Simulation summary

compound & symmetry & theory & calculated E$_{gap}$ [eV] \\
\hline
InRb2KCl6 & #148 & TPSSh & 4.95 \\